Relaxed structures from a DFT study of an adlayer of N(CH3)3 on Al/Cu-terminated θ-CuAl2(101)

They can include metastable forms and reference structures, such as a clean host or a free molecule. Learned potentials proposed many of the starting structures, and made any amorphous part.

A slab (Al48C15Cu24H45N5), relaxed in rev-vdW-DF2 with the first 30 atoms held:
137
Lattice="12.0884 0 0 -3.0221 11.6434 0 0 0 22.5" pbc="T T F"
Al 3.979 2.763 6
Al 10.023 2.763 6
Al 0.957 6.644 6
Al 7.001 6.644 6
Al -2.065 10.525 6
Al 3.979 10.525 6
Cu 0 1.254 6.348
Cu 6.044 1.254 6.348
Cu 3.022 5.135 6.348
Cu 9.066 5.135 6.348
Cu 0 9.016 6.348
Cu 6.044 9.016 6.348
Al 0.957 3.626 6.696
Al 7.001 3.626 6.696
Al 3.979 7.507 6.696
Al 10.023 7.507 6.696
Al 0.957 11.388 6.696
Al 7.001 11.388 6.696
Al 2.065 1.235 7.896
Al 8.11 1.235 7.896
Al -0.957 5.116 7.896
Al 5.088 5.116 7.896
Al 2.065 8.997 7.896
Al 8.11 8.997 7.896
Cu 3.022 3.607 8.244
Cu 9.066 3.607 8.244
Cu 0 7.488 8.244
Cu 6.044 7.488 8.244
Cu 3.022 11.369 8.244
Cu 9.066 11.369 8.244
Al 5.075 2.086 8.585
Al 11.107 2.077 8.57
Al 2.036 5.961 8.584
Al 8.089 5.958 8.587
Al -0.976 9.843 8.595
Al 5.061 9.833 8.598
Al 0.981 3.55 9.701
Al 3.995 7.435 9.742
Al 10.021 7.465 9.723
Al 0.966 11.336 9.741
Al 6.999 11.34 9.723
Al 7.01 3.578 9.757
Cu 3.014 2.033 10.123
Cu 9.042 2.049 10.123
Cu -0.042 5.942 10.189
Cu 6.029 5.921 10.153
Cu 3.003 9.823 10.18
Cu 9.043 9.819 10.172
Al 0.995 0.468 10.481
Al 6.992 0.515 10.486
Al 3.998 4.355 10.504
Al 10.01 4.363 10.51
Al 0.971 8.266 10.513
Al 7.018 8.263 10.514
Al 11.077 1.933 11.602
Al 2.039 5.866 11.586
Al -0.973 9.74 11.648
Al 5.077 9.779 11.624
Al 5.016 1.985 11.651
Al 8.038 5.892 11.659
Cu 0.054 4.237 11.918
Cu 3.05 0.407 12.008
Cu 9.05 0.437 11.987
Cu 3.058 8.171 11.982
Cu 9.105 8.192 11.997
Cu 6.055 4.299 12.055
Al 1.65 2.451 12.29
Al 7.693 2.511 12.308
Al 4.672 6.374 12.343
Al -1.448 6.33 12.384
Al 1.691 10.313 12.418
Al 7.741 10.385 12.369
H -0.985 3.792 14.258
H 6.71 0.17 14.373
H -2.159 9.772 14.447
H 5.104 0.941 14.539
H 9.406 4.29 14.503
H 0.791 5.396 14.459
H -2.234 11.55 14.512
N -1.268 5.86 14.579
H 3.894 9.41 14.629
N 2.07 10.473 14.633
N 7.986 10.566 14.595
H 10.79 1.018 14.726
H 3.005 3.528 14.674
H 0.422 7.121 14.724
H 7.815 8.464 14.652
H 9.272 0.098 14.824
C 10.442 4.456 14.836
C 5.746 0.127 14.904
H 2.459 8.408 14.905
H 6.294 9.347 14.919
C -2.668 10.625 14.922
C 0.131 6.095 14.993
H 8.888 6.572 15.014
H 0.233 9.511 15.038
H 0.162 11.305 14.975
C 10.326 0.109 15.136
H -1.904 7.792 15.129
C 7.37 9.342 15.143
C 2.92 9.379 15.136
H 0.874 2.646 15.348
C 9.923 6.747 15.337
C 0.757 10.442 15.305
H 6.894 4.269 15.36
H 8.09 2.215 15.588
H 4.473 3.086 15.591
C 3.403 3.318 15.68
H 10.527 4.229 15.916
H 5.909 0.256 15.99
H -2.514 10.598 16.019
H 0.241 5.95 16.084
H 10.397 0.12 16.241
H 7.521 9.287 16.238
H 3.061 9.476 16.23
N 2.697 2.188 16.269
H 3.296 4.245 16.297
C 1.273 2.451 16.356
H 10.013 6.548 16.422
H 0.889 10.489 16.403
C 6.838 4.351 16.457
C 8.014 2.271 16.686
H 5.91 4.883 16.712
H 0.751 1.579 16.779
H 7.699 4.968 16.812
H 1.044 3.336 17.001
H 7.948 1.247 17.086
H 8.954 2.73 17.078
N 6.831 3.026 17.059
H 4.331 1.644 17.462
C 3.254 1.84 17.564
H 2.757 0.939 17.958
H 3.124 2.658 18.315
C 6.692 3.105 18.503
H 5.767 3.639 18.762
H 6.641 2.093 18.932
H 7.547 3.638 18.983

A slab (Al48C15Cu24H45N5), relaxed in rev-vdW-DF2 with the first 30 atoms held:
137
Lattice="12.0884 0 0 -3.0221 11.6434 0 0 0 22.5" pbc="T T F"
Al 3.979 2.763 6
Al 10.023 2.763 6
Al 0.957 6.644 6
Al 7.001 6.644 6
Al -2.065 10.525 6
Al 3.979 10.525 6
Cu 0 1.254 6.348
Cu 6.044 1.254 6.348
Cu 3.022 5.135 6.348
Cu 9.066 5.135 6.348
Cu 0 9.016 6.348
Cu 6.044 9.016 6.348
Al 0.957 3.626 6.696
Al 7.001 3.626 6.696
Al 3.979 7.507 6.696
Al 10.023 7.507 6.696
Al 0.957 11.388 6.696
Al 7.001 11.388 6.696
Al 2.065 1.235 7.896
Al 8.11 1.235 7.896
Al -0.957 5.116 7.896
Al 5.088 5.116 7.896
Al 2.065 8.997 7.896
Al 8.11 8.997 7.896
Cu 3.022 3.607 8.244
Cu 9.066 3.607 8.244
Cu 0 7.488 8.244
Cu 6.044 7.488 8.244
Cu 3.022 11.369 8.244
Cu 9.066 11.369 8.244
Al 5.075 2.086 8.585
Al 11.107 2.078 8.57
Al 2.036 5.961 8.584
Al 8.088 5.958 8.586
Al -0.976 9.843 8.595
Al 5.061 9.833 8.598
Al 0.981 3.55 9.701
Al 3.995 7.434 9.742
Al 10.021 7.463 9.723
Al 0.966 11.336 9.74
Al 6.999 11.341 9.722
Al 7.01 3.578 9.758
Cu 3.014 2.033 10.123
Cu 9.042 2.049 10.123
Cu -0.042 5.941 10.188
Cu 6.029 5.921 10.153
Cu 3.003 9.823 10.18
Cu 9.043 9.818 10.172
Al 0.994 0.468 10.48
Al 6.992 0.515 10.486
Al 3.998 4.355 10.504
Al 10.01 4.362 10.509
Al 0.972 8.264 10.513
Al 7.018 8.261 10.514
Al 11.077 1.933 11.603
Al 2.038 5.865 11.588
Al -0.972 9.74 11.645
Al 5.077 9.779 11.622
Al 5.016 1.984 11.65
Al 8.038 5.89 11.658
Cu 0.054 4.237 11.918
Cu 3.049 0.408 12.007
Cu 9.05 0.437 11.988
Cu 3.059 8.17 11.981
Cu 9.108 8.189 11.995
Cu 6.055 4.298 12.056
Al 1.65 2.45 12.29
Al 7.692 2.51 12.31
Al 4.672 6.372 12.344
Al -1.451 6.323 12.387
Al 1.689 10.311 12.415
Al 7.74 10.383 12.366
H -0.969 3.783 14.263
H 6.704 0.164 14.37
H -2.16 9.755 14.44
H 5.098 0.934 14.538
H 9.415 4.262 14.5
H 0.787 5.408 14.469
H -2.233 11.533 14.509
N -1.277 5.847 14.584
H 7.812 8.45 14.637
H 3.886 9.402 14.627
N 2.064 10.467 14.63
N 7.986 10.551 14.589
H 10.793 1.004 14.729
H 3.007 3.525 14.672
H 0.397 7.128 14.739
H 9.274 0.086 14.825
C 10.447 4.439 14.839
C 5.74 0.12 14.902
H 2.45 8.401 14.9
H 6.292 9.334 14.909
C -2.667 10.607 14.917
C 0.117 6.097 15.003
H 8.869 6.538 15.011
H 0.225 9.507 15.033
H 0.156 11.301 14.97
C 10.329 0.094 15.136
H -1.937 7.772 15.131
C 7.369 9.326 15.133
C 2.911 9.371 15.133
C 9.901 6.723 15.338
C 0.749 10.436 15.3
H 0.888 2.623 15.353
H 6.903 4.24 15.389
H 8.093 2.182 15.596
H 4.484 3.096 15.579
C 3.412 3.32 15.676
H 10.53 4.212 15.918
H 5.905 0.247 15.988
H -2.515 10.577 16.014
H 0.225 5.95 16.095
H 10.401 0.099 16.241
H 7.52 9.266 16.228
H 3.051 9.467 16.227
N 2.719 2.185 16.27
H 3.302 4.246 16.292
C 1.293 2.435 16.36
H 9.988 6.525 16.423
H 0.881 10.484 16.398
C 6.856 4.318 16.487
C 8.027 2.232 16.695
H 0.781 1.558 16.787
H 5.932 4.851 16.752
H 7.721 4.929 16.838
H 1.056 3.318 17.004
H 7.961 1.206 17.09
H 8.972 2.686 17.081
N 6.849 2.989 17.083
H 4.361 1.661 17.459
C 3.283 1.847 17.564
H 2.797 0.942 17.962
H 3.148 2.665 18.313
C 6.724 3.062 18.528
H 5.803 3.6 18.798
H 6.672 2.048 18.953
H 7.586 3.59 19.002

A slab (Al48C15Cu24H45N5), relaxed in rev-vdW-DF2 with the first 30 atoms held:
137
Lattice="12.0884 0 0 -3.0221 11.6434 0 0 0 22.5" pbc="T T F"
Al 3.979 2.763 6
Al 10.023 2.763 6
Al 0.957 6.644 6
Al 7.001 6.644 6
Al -2.065 10.525 6
Al 3.979 10.525 6
Cu 0 1.254 6.348
Cu 6.044 1.254 6.348
Cu 3.022 5.135 6.348
Cu 9.066 5.135 6.348
Cu 0 9.016 6.348
Cu 6.044 9.016 6.348
Al 0.957 3.626 6.696
Al 7.001 3.626 6.696
Al 3.979 7.507 6.696
Al 10.023 7.507 6.696
Al 0.957 11.388 6.696
Al 7.001 11.388 6.696
Al 2.065 1.235 7.896
Al 8.11 1.235 7.896
Al -0.957 5.116 7.896
Al 5.088 5.116 7.896
Al 2.065 8.997 7.896
Al 8.11 8.997 7.896
Cu 3.022 3.607 8.244
Cu 9.066 3.607 8.244
Cu 0 7.488 8.244
Cu 6.044 7.488 8.244
Cu 3.022 11.369 8.244
Cu 9.066 11.369 8.244
Al 5.075 2.075 8.598
Al 11.106 2.087 8.581
Al 2.045 5.965 8.579
Al 8.094 5.96 8.581
Al -0.981 9.842 8.595
Al 5.073 9.845 8.578
Al 0.971 3.555 9.741
Al 7.007 3.589 9.721
Al 10.032 7.441 9.743
Al 3.985 7.455 9.745
Al 0.963 11.329 9.745
Al 7.018 11.331 9.73
Cu 6.033 5.941 10.134
Cu 3.004 9.803 10.125
Cu 3.02 2.036 10.151
Cu 9.042 2.057 10.174
Cu -0.018 5.933 10.159
Cu 9.037 9.807 10.175
Al 0.989 0.477 10.499
Al 7.003 0.512 10.512
Al 4.001 4.36 10.476
Al 10.041 4.388 10.524
Al 7.028 8.241 10.513
Al 0.961 8.272 10.507
Al 11.11 1.963 11.598
Al 2.036 5.87 11.572
Al 8.11 5.87 11.622
Al -0.998 9.766 11.647
Al 5.009 9.761 11.595
Al 5.064 2.02 11.672
Cu 3.058 0.429 12.047
Cu 9.118 0.395 11.976
Cu 0.017 4.285 11.992
Cu 6.055 4.327 11.979
Cu 3.034 8.189 12.042
Cu 9.146 8.163 12.002
Al 1.655 2.499 12.33
Al 7.75 2.615 12.35
Al 4.652 6.373 12.295
Al 1.727 10.335 12.292
Al -1.187 6.508 12.447
Al 7.539 10.113 12.494
H 7.874 7.572 14.288
H 10.059 3.347 14.42
H 6.112 7.778 14.43
H 0.964 8.318 14.351
H 9.783 1.598 14.476
N 8.026 2.773 14.523
H 1.56 6.061 14.456
H 7.434 0.745 14.642
H 8.165 4.882 14.556
H -0.721 8.849 14.58
N -0.418 6.759 14.684
N 7.242 9.54 14.71
H 6.52 4.25 14.781
H 3.559 4.554 14.799
H 0.355 4.79 14.777
H 5.165 9.911 14.764
H 6.119 1.923 14.896
C 9.442 2.562 14.883
C 0.043 8.135 14.923
C 7.08 8.083 14.856
H 9.338 9.505 14.897
H 3.031 0.131 15.008
C 7.576 4.085 15.031
C 0.656 5.817 15.033
C 7.177 1.71 15.103
H 9.674 7.148 15.24
H 8.587 11.084 15.238
H 6.201 11.302 15.185
C 6.078 10.219 15.295
H 10.175 5.439 15.365
C 8.477 9.996 15.371
H 2.124 10.738 15.434
C -1.594 6.478 15.52
H 3.763 6.883 15.457
H 4.314 3.287 15.8
C 3.804 4.262 15.832
H 7.117 7.786 15.923
H 9.569 2.581 15.982
H 0.241 8.297 16.001
C 2.943 0.387 16.076
H 7.703 4.127 16.13
H 0.887 5.882 16.114
H 2.374 1.327 16.151
H 7.324 1.658 16.198
H 2.851 4.127 16.398
N 4.668 5.263 16.443
H 5.981 9.969 16.37
C 4.033 6.569 16.478
H 8.459 9.758 16.452
C 2.043 10.997 16.502
H -1.351 6.622 16.592
H -0.663 11.226 16.588
N 4.265 0.558 16.66
H 4.728 7.312 16.898
H 3.056 11.162 16.902
H 1.604 10.123 17.039
H 3.108 6.575 17.104
H 5.612 3.878 17.705
C 5.096 4.848 17.766
C 4.179 0.952 18.055
H 3.601 1.883 18.145
H 5.792 5.591 18.187
H 5.188 1.128 18.459
H 4.242 4.736 18.477
H 3.687 0.175 18.687

A slab (Al48C15Cu24H45N5), relaxed in rev-vdW-DF2 with the first 30 atoms held:
137
Lattice="12.0884 0 0 -3.0221 11.6434 0 0 0 22.5" pbc="T T F"
Al 3.979 2.763 6
Al 10.023 2.763 6
Al 0.957 6.644 6
Al 7.001 6.644 6
Al -2.065 10.525 6
Al 3.979 10.525 6
Cu 0 1.254 6.348
Cu 6.044 1.254 6.348
Cu 3.022 5.135 6.348
Cu 9.066 5.135 6.348
Cu 0 9.016 6.348
Cu 6.044 9.016 6.348
Al 0.957 3.626 6.696
Al 7.001 3.626 6.696
Al 3.979 7.507 6.696
Al 10.023 7.507 6.696
Al 0.957 11.388 6.696
Al 7.001 11.388 6.696
Al 2.065 1.235 7.896
Al 8.11 1.235 7.896
Al -0.957 5.116 7.896
Al 5.088 5.116 7.896
Al 2.065 8.997 7.896
Al 8.11 8.997 7.896
Cu 3.022 3.607 8.244
Cu 9.066 3.607 8.244
Cu 0 7.488 8.244
Cu 6.044 7.488 8.244
Cu 3.022 11.369 8.244
Cu 9.066 11.369 8.244
Al 5.058 2.071 8.58
Al 11.118 2.084 8.573
Al 2.043 5.965 8.589
Al 8.089 5.958 8.597
Al -0.972 9.84 8.583
Al 5.078 9.855 8.581
Al 7.018 3.547 9.709
Al 0.971 3.571 9.749
Al 3.975 7.465 9.734
Al 10.034 7.464 9.733
Al 0.966 11.318 9.749
Al 7.022 11.329 9.756
Cu 9.048 2.031 10.126
Cu 3.01 9.811 10.144
Cu 9.063 9.816 10.137
Cu 2.99 2.042 10.162
Cu -0.02 5.938 10.166
Cu 6.014 5.942 10.181
Al 0.987 0.468 10.513
Al 7.029 0.475 10.501
Al 3.977 4.363 10.511
Al 10.036 4.381 10.502
Al 0.983 8.282 10.52
Al 7.032 8.257 10.473
Al 5.052 1.975 11.6
Al 11.066 2 11.555
Al 2.014 5.886 11.637
Al 8.099 5.895 11.609
Al 5.048 9.714 11.609
Al -0.95 9.755 11.642
Cu 6.107 4.265 11.934
Cu 3.081 0.413 12.012
Cu 9.093 0.407 12.036
Cu 0.044 4.291 11.999
Cu 3.041 8.2 12.02
Cu 9.094 8.199 11.992
Al 7.748 2.508 12.305
Al 7.678 10.23 12.323
Al -1.35 6.432 12.377
Al 4.615 6.351 12.367
Al 1.869 10.445 12.435
Al 1.489 2.35 12.488
H 6.894 6.814 14.412
H 6.19 1.263 14.547
H 6.249 4.488 14.535
H 4.647 11.134 14.466
H -2.635 11.432 14.453
H 2.14 0.038 14.583
H 10.985 1.572 14.563
N 4.908 6.123 14.607
H 0.853 7.006 14.633
H 5.685 8.095 14.643
H 4.078 9.453 14.551
H 4.436 1.005 14.701
H 4.536 4.047 14.703
H 0.42 5.288 14.686
N -1.209 6.616 14.659
H 9.537 8.239 14.719
H -0.837 8.69 14.666
N 2.564 10.894 14.703
N 0.988 1.785 14.756
H -0.523 3.236 14.778
H 10.098 4.655 14.778
H 8.896 5.957 14.895
H 3.302 7.455 14.878
C 1.167 0.348 14.993
C 5.303 4.765 15.024
C 5.974 7.082 14.954
C 3.94 10.459 14.972
C 5.419 0.664 15.056
C -0.377 2.198 15.103
H 2.893 5.732 15.05
C 0.157 6.281 15.079
C -1.553 7.976 15.099
H 2.976 2.279 15.248
C 9.906 5.652 15.199
H 1.724 9.02 15.155
H 1.819 3.633 15.321
C 3.653 6.493 15.277
H 0.599 10.396 15.282
C 1.956 2.564 15.536
C 1.628 10.067 15.473
H 7.854 9.735 15.694
H 6.158 7.074 16.045
H 1.11 0.112 16.076
H 9.617 0.093 16.083
H 5.422 4.722 16.125
H 4.153 10.437 16.057
H 5.502 0.813 16.152
H 11.538 2.114 16.194
H 0.25 6.299 16.184
H -1.53 8.044 16.205
H 9.966 5.612 16.304
H 3.799 6.562 16.373
H 1.822 2.39 16.623
H 1.84 10.143 16.559
C 7.818 9.519 16.774
H 7.848 8.428 16.912
H 8.735 9.947 17.247
C 6.535 11.5 17.155
N 6.598 10.06 17.347
H 8.605 0.248 17.545
H 10.388 0.386 17.679
C 6.466 9.706 18.749
H 6.473 8.611 18.86
H 5.513 10.088 19.143
H 7.29 10.121 19.375

A slab (Al48C15Cu24H45N5), relaxed in rev-vdW-DF2 with the first 30 atoms held:
137
Lattice="12.0884 0 0 -3.0221 11.6434 0 0 0 22.5" pbc="T T F"
Al 3.979 2.763 6
Al 10.023 2.763 6
Al 0.957 6.644 6
Al 7.001 6.644 6
Al -2.065 10.525 6
Al 3.979 10.525 6
Cu 0 1.254 6.348
Cu 6.044 1.254 6.348
Cu 3.022 5.135 6.348
Cu 9.066 5.135 6.348
Cu 0 9.016 6.348
Cu 6.044 9.016 6.348
Al 0.957 3.626 6.696
Al 7.001 3.626 6.696
Al 3.979 7.507 6.696
Al 10.023 7.507 6.696
Al 0.957 11.388 6.696
Al 7.001 11.388 6.696
Al 2.065 1.235 7.896
Al 8.11 1.235 7.896
Al -0.957 5.116 7.896
Al 5.088 5.116 7.896
Al 2.065 8.997 7.896
Al 8.11 8.997 7.896
Cu 3.022 3.607 8.244
Cu 9.066 3.607 8.244
Cu 0 7.488 8.244
Cu 6.044 7.488 8.244
Cu 3.022 11.369 8.244
Cu 9.066 11.369 8.244
Al 5.06 2.07 8.576
Al 11.111 2.077 8.569
Al 2.041 5.958 8.596
Al 8.084 5.962 8.592
Al 5.071 9.842 8.591
Al -0.969 9.855 8.586
Al 0.981 3.542 9.72
Al 7.01 3.563 9.71
Al 3.981 7.467 9.737
Al 10.016 7.471 9.731
Al 7.008 11.329 9.732
Al 0.981 11.322 9.766
Cu 3.012 2.025 10.147
Cu 9.046 2.037 10.119
Cu 3.022 9.803 10.14
Cu -0.05 5.942 10.186
Cu 6.004 5.951 10.18
Cu 9.052 9.818 10.16
Al 1.007 0.457 10.495
Al 7.003 0.476 10.494
Al 3.982 4.352 10.505
Al 10.011 4.361 10.509
Al 0.988 8.266 10.483
Al 6.999 8.307 10.519
Al 11.083 1.941 11.581
Al 5.038 1.972 11.636
Al 2.025 5.896 11.575
Al 8.049 5.91 11.611
Al -0.986 9.711 11.65
Al 5.054 9.762 11.71
Cu 0.051 4.249 11.931
Cu 9.06 0.422 11.986
Cu 6.082 4.277 11.952
Cu 3.069 8.188 12.021
Cu 9.08 8.208 12.013
Cu 3.057 0.397 12.054
Al 1.635 2.444 12.33
Al 7.697 2.502 12.282
Al 1.681 10.25 12.333
Al -1.462 6.34 12.39
Al 4.599 6.323 12.414
Al 7.798 10.424 12.401
H 10.992 3.798 14.295
H 2.924 4.675 14.426
H 4.515 3.853 14.454
H 9.299 4.333 14.485
H 0.692 5.354 14.508
H -2.073 9.832 14.532
H -2.017 11.609 14.501
H 6.782 0.903 14.623
H 11.112 1.244 14.624
N -1.346 5.872 14.6
N 4.594 5.962 14.618
N 8.132 10.779 14.624
H 6.507 5.072 14.655
H 9.516 0.462 14.766
C 10.327 4.478 14.85
H 0.371 7.095 14.763
C 3.922 4.671 14.888
H 6.49 6.852 14.855
H 2.841 7.113 14.867
H 7.825 8.711 14.853
C 0.05 6.077 15.033
H 8.825 6.646 14.975
H 6.355 9.714 15.02
C -2.522 10.743 14.956
C 10.568 0.406 15.084
H 5.091 0.738 15.146
C 5.98 5.916 15.124
H -1.934 7.822 15.137
H 4.352 8.017 15.065
C 9.854 6.785 15.334
C 3.859 7.058 15.277
C 7.428 9.651 15.261
C 6.12 0.899 15.503
H 8.209 2.473 15.66
H 1.693 9.523 15.67
H 0.394 10.732 15.664
H 10.374 4.251 15.933
H 3.829 4.512 15.978
H 0.143 5.938 16.127
H -2.376 10.758 16.053
H 6.399 0.041 16.159
H 10.634 0.481 16.187
N 6.211 2.176 16.196
H 5.986 5.791 16.224
H 0.033 9.049 16.165
C 0.794 9.864 16.208
H 9.905 6.583 16.421
H 3.82 6.885 16.369
H 7.562 9.677 16.36
C 7.582 2.471 16.565
H 4.291 2.035 17.024
H 7.643 3.466 17.035
H 8.005 1.725 17.282
C 5.328 2.213 17.348
N 1.128 10.23 17.573
H -0.421 11.631 17.737
H 5.381 3.202 17.83
H 2.633 8.783 17.758
H 5.582 1.438 18.108
C 1.726 9.116 18.285
C -0.025 10.758 18.276
H 1.036 8.241 18.37
H -0.849 10.009 18.371
H 2.009 9.426 19.301
H 0.264 11.077 19.288

A slab (Al48C15Cu24H45N5), relaxed in rev-vdW-DF2 with the first 30 atoms held:
137
Lattice="12.0884 0 0 -3.0221 11.6434 0 0 0 22.5" pbc="T T F"
Al 3.979 2.763 6
Al 10.023 2.763 6
Al 0.957 6.644 6
Al 7.001 6.644 6
Al -2.065 10.525 6
Al 3.979 10.525 6
Cu 0 1.254 6.348
Cu 6.044 1.254 6.348
Cu 3.022 5.135 6.348
Cu 9.066 5.135 6.348
Cu 0 9.016 6.348
Cu 6.044 9.016 6.348
Al 0.957 3.626 6.696
Al 7.001 3.626 6.696
Al 3.979 7.507 6.696
Al 10.023 7.507 6.696
Al 0.957 11.388 6.696
Al 7.001 11.388 6.696
Al 2.065 1.235 7.896
Al 8.11 1.235 7.896
Al -0.957 5.116 7.896
Al 5.088 5.116 7.896
Al 2.065 8.997 7.896
Al 8.11 8.997 7.896
Cu 3.022 3.607 8.244
Cu 9.066 3.607 8.244
Cu 0 7.488 8.244
Cu 6.044 7.488 8.244
Cu 3.022 11.369 8.244
Cu 9.066 11.369 8.244
Al 5.075 2.075 8.6
Al 11.104 2.088 8.581
Al 2.049 5.966 8.577
Al 8.095 5.957 8.583
Al -0.976 9.845 8.594
Al 5.071 9.845 8.574
Al 0.97 3.554 9.747
Al 7.011 3.587 9.729
Al 10.028 7.444 9.737
Al 3.989 7.454 9.741
Al 7.02 11.327 9.728
Al 0.964 11.329 9.76
Cu 6.039 5.937 10.132
Cu 2.999 9.807 10.129
Cu 3.017 2.036 10.156
Cu 9.041 2.056 10.177
Cu -0.014 5.931 10.154
Cu 9.04 9.807 10.166
Al 0.982 0.478 10.502
Al 7.002 0.51 10.514
Al 4.022 4.355 10.478
Al 10.043 4.396 10.531
Al 7.034 8.235 10.509
Al 0.964 8.269 10.501
Al 2.061 5.866 11.546
Al 11.103 1.978 11.599
Al 8.12 5.879 11.633
Al -1.006 9.764 11.647
Al 5.016 9.754 11.573
Al 5.063 2.018 11.668
Cu 9.123 0.38 11.97
Cu 0.027 4.305 12.005
Cu 6.073 4.329 11.99
Cu 3.041 8.187 12.03
Cu 9.139 8.167 12.001
Cu 3.055 0.427 12.059
Al 1.631 2.483 12.336
Al 4.691 6.4 12.297
Al 1.698 10.298 12.315
Al 7.737 2.583 12.364
Al -1.11 6.598 12.424
Al 7.534 10.087 12.505
H 1.706 7.105 14.328
H 9.574 1.302 14.511
N 7.995 2.698 14.546
H 10.088 2.997 14.495
H 3.421 4.353 14.514
H 8.38 4.772 14.511
H 1.147 5.415 14.514
H 6.621 7.531 14.506
H 0.19 8.9 14.534
N -0.376 6.87 14.62
H 8.372 7.83 14.557
H 7.143 0.764 14.678
H 5.083 9.287 14.671
N 7.177 9.553 14.744
H 6.675 4.331 14.847
H -1.551 8.611 14.767
H 5.99 2.112 14.875
C 9.36 2.296 14.93
C 1.012 6.446 14.871
H 5.625 10.964 14.918
C 7.724 4.065 15.038
H -1.154 4.963 15.048
C 7.408 8.123 14.999
C -0.547 8.266 15.048
C 7.002 1.762 15.118
H 9.184 10.137 15.066
H 9.765 6.308 15.215
C 5.823 9.919 15.186
H 3.192 0.093 15.273
H 3.75 2.777 15.272
H 7.987 11.436 15.26
C -1.284 6 15.386
C 8.181 10.371 15.449
H 2.28 10.645 15.402
C 3.515 3.832 15.48
H 4.242 6.36 15.501
H 9.463 2.283 16.032
H 2.526 3.866 15.999
H 1.234 6.491 15.955
H 7.911 4.113 16.128
H 7.401 7.913 16.088
H -0.409 8.356 16.143
H 7.11 1.707 16.217
N 4.578 4.435 16.267
H 5.721 9.788 16.282
C 3.109 0.085 16.372
C 4.358 5.855 16.474
H -1.058 6.064 16.468
H 8.149 10.181 16.539
C 2.226 10.632 16.502
H 2.549 0.979 16.683
H -0.505 10.831 16.673
H 1.82 9.64 16.813
H 3.247 10.718 16.907
N 4.434 0.097 16.977
H 5.222 6.295 16.997
H 3.447 6.061 17.086
H 4.96 2.665 17.321
C 4.774 3.731 17.52
H 5.639 4.152 18.058
H 3.885 3.808 18.192
C 4.348 0.096 18.427
H 3.762 0.961 18.77
H 0.84 10.815 18.821
H 5.356 0.162 18.864

A slab (Al48C18Cu24H54N6), relaxed in rev-vdW-DF2 with the first 30 atoms held:
150
Lattice="12.0884 0 0 -3.0221 11.6434 0 0 0 22.5" pbc="T T F"
Al 3.979 2.763 6
Al 10.023 2.763 6
Al 0.957 6.644 6
Al 7.001 6.644 6
Al -2.065 10.525 6
Al 3.979 10.525 6
Cu 0 1.254 6.348
Cu 6.044 1.254 6.348
Cu 3.022 5.135 6.348
Cu 9.066 5.135 6.348
Cu 0 9.016 6.348
Cu 6.044 9.016 6.348
Al 0.957 3.626 6.696
Al 7.001 3.626 6.696
Al 3.979 7.507 6.696
Al 10.023 7.507 6.696
Al 0.957 11.388 6.696
Al 7.001 11.388 6.696
Al 2.065 1.235 7.896
Al 8.11 1.235 7.896
Al -0.957 5.116 7.896
Al 5.088 5.116 7.896
Al 2.065 8.997 7.896
Al 8.11 8.997 7.896
Cu 3.022 3.607 8.244
Cu 9.066 3.607 8.244
Cu 0 7.488 8.244
Cu 6.044 7.488 8.244
Cu 3.022 11.369 8.244
Cu 9.066 11.369 8.244
Al 5.073 2.08 8.599
Al 11.111 2.085 8.584
Al 2.035 5.952 8.572
Al 8.096 5.965 8.586
Al -0.969 9.838 8.601
Al 5.055 9.846 8.584
Al 7.007 3.571 9.744
Al 3.994 7.434 9.695
Al 7.008 11.327 9.743
Al 0.955 11.36 9.727
Al 0.972 3.565 9.754
Al 10.035 7.446 9.763
Cu 3.013 2.05 10.142
Cu -0.016 5.918 10.141
Cu 6.03 5.916 10.127
Cu 9.042 2.062 10.173
Cu 2.98 9.835 10.188
Cu 9.051 9.798 10.151
Al 0.991 0.48 10.478
Al 6.99 0.543 10.538
Al 3.997 4.35 10.497
Al 10.043 4.378 10.501
Al 0.946 8.246 10.512
Al 7.02 8.238 10.504
Al 11.116 1.979 11.574
Al 2.021 5.842 11.625
Al 8.055 5.865 11.621
Al 5.066 9.767 11.562
Al 5.059 1.998 11.715
Al -1.017 9.774 11.665
Cu 3.074 8.135 11.918
Cu 3.043 0.441 12.008
Cu 9.078 0.434 12.007
Cu 0.023 4.3 12.041
Cu 6.065 4.293 12.002
Cu 9.083 8.182 12.051
Al 1.649 2.493 12.327
Al -1.356 6.394 12.323
Al 4.68 6.36 12.292
Al 1.608 10.273 12.349
Al 7.69 10.277 12.327
Al 7.854 2.689 12.452
H 10.447 3.36 14.333
H 3.347 3.763 14.415
H 8.777 5.088 14.431
H 1.931 7.927 14.366
H 3.848 9.329 14.393
H 3.68 11.103 14.371
H 6.111 7.619 14.544
N 1.856 10.042 14.478
H 9.987 1.646 14.556
N 8.371 3.016 14.576
H 0.3 8.614 14.625
H 7.068 4.68 14.776
C 3.29 10.177 14.817
H 4.484 0.444 14.91
C 9.779 2.678 14.878
C 1.362 8.708 14.894
H 0.03 11.029 14.891
C 8.112 4.412 14.989
H 7.703 1.079 15.063
H 6.422 2.343 15.103
H 7.694 7.193 15.238
C 1.087 11.091 15.184
H 8.629 11.119 15.207
C 7.475 2.118 15.336
H 4.639 4.668 15.258
C 3.705 4.104 15.399
H -0.638 5.752 15.444
H 2.279 1.9 15.53
C 6.706 7.614 15.472
H -1.881 7.79 15.539
H 2.939 4.8 15.819
H 4.109 7.28 15.807
H 6.86 8.666 15.801
H 3.425 10.2 15.913
H 9.965 2.773 15.964
H 1.479 8.584 15.985
H 8.315 4.529 16.068
H 6.43 11.073 16.134
C 9.037 11.308 16.213
H 0.068 0.767 16.349
N 3.937 2.957 16.267
H -2.044 10.867 16.262
H 1.186 10.949 16.276
H 7.64 2.251 16.422
C 2.697 2.234 16.493
C -0.542 5.756 16.542
N 6.035 6.803 16.483
C -1.804 7.802 16.638
C 4.695 7.296 16.739
H 0.433 6.236 16.801
H -0.503 4.712 16.891
H -0.927 8.435 16.919
H 1.927 2.868 16.997
H 9.379 8.281 17.038
H 2.878 1.353 17.128
N 10.413 6.443 17.144
H 4.695 8.341 17.136
N 8.184 10.695 17.221
C 6.83 11.215 17.151
H 5.477 3.916 17.321
H 9.801 0.66 17.396
C 4.546 3.365 17.523
H 7.817 6.34 17.492
H 4.189 6.653 17.476
C 6.816 6.74 17.709
H 6.183 10.675 17.859
H 4.779 2.48 18.134
H 3.878 4.03 18.121
H 6.941 7.744 18.183
H 6.318 6.08 18.437
C -1.578 6.436 18.594
H -2.342 10.406 18.592
C 8.741 10.851 18.553
H 11.846 0.277 18.859
H 10.552 5.401 18.964
H 9.63 6.93 19.032
H -0.668 6.97 18.958
H 8.104 10.334 19.288
